[r²SCAN] (01-11) hexagonal lanthanum oxide surface, terminated by O over La: filled surface states above valence top = 0.24 eV, tensile surface stress averaged over directions = 1.4 N/m